[DFT-r2SCAN] GaTaO4 (C2/m, monoclinic): calculated lowest direct band-gap energy E_dir = 4.986 eV